DFT results

Compound & Functional & Bulk elastic modulus [GPa] & expt. \\
\hline
scheelite HfGeO$_{4}$ & r2SCAN & 238 & bulk modulus = 242 GPa \\